Calculated properties

* Zr2SnSiO8 (Pmmm): LAK (remark: doubtful: it includes the strain energy of another functional's geometry) heat of formation -2.90 eV atom⁻¹
* CsBaBr3 (Pnma): PBE heat of formation -2.13 eV atom⁻¹
* monoclinic Ta3VO10 (No. 6): PBEsol heat of formation -2.71 eV atom⁻¹
* trigonal K5LiF6 (No. 164): PBE heat of formation -2.68 eV atom⁻¹
* cubic SrCdHf2O6 (No. 225): PBEsol heat of formation -2.90 eV atom⁻¹
* trigonal ZnSiSb2 (No. 156): PBEsol heat of formation 0.14 eV atom⁻¹
* ScPb2SbO6 (Fm-3m): PBE heat of formation -1.81 eV atom⁻¹
* Ge2Sc2Te5 (Cm): PBE heat of formation -0.68 eV atom⁻¹
* hexagonal Mn2P (No. 189), spins ferromagnetic: revTPSS heat of formation -0.59 eV atom⁻¹
* hexagonal AgBi2 (No. 191): PBE heat of formation 0.21 eV atom⁻¹
* HfSnS2Se2 (P2/m): LAK (remark: doubtful: it includes the strain energy of another functional's geometry) heat of formation -0.99 eV atom⁻¹
* tetragonal EuCo9Sn2 (No. 141): PBE+U heat of formation 0.11 eV atom⁻¹
* rhombohedral CaB2SnO6 (No. 148): PW91 heat of formation -2.52 eV atom⁻¹
* orthorhombic ordered GaP0.75As0.25 (No. 38): optB88-vdW heat of formation -0.39 eV atom⁻¹
* orthorhombic Sr2YInSe5 (No. 36): r2SCAN (remark: doubtful: it includes the strain energy of another functional's geometry) heat of formation -1.86 eV atom⁻¹
* cubic Cu2PdSn (No. 225): PBEsol heat of formation -0.16 eV atom⁻¹